According to HSE, diffusion of Si-site Ge via Si vacancies in SiC (4H, neutral charge state, unpaired electrons: 2) (remark: this method missed its lab check) has a diffusion barrier (at least along [2 1 0]) of 5.23 eV. At the HSE level, migration of the Zr interstitial in HfO2 (No. 29) (polar orthorhombic, 4+ charge state) (remark: r2SCAN's barrier changed by +0.48 eV from the smaller supercell to the larger, so it may not be converged in the cell's size) shows a ΔE_m ([0 0 1] direction) of 2.76 eV.